{"compound": "Hf at the Σ9 (114)[1-10] symmetric tilt grain boundary in bcc Mo", "system": "most stable site, one solute atom per 0.84 nm²", "method": "r2SCAN meta-GGA", "closest Hf-Mo separation at the solute atom [Å]": 2.80, "Bader partial charge of the Hf impurity atom [e]": 1.45, "volume of the Voronoi polyhedron around the Hf solute [Å³]": 20.1}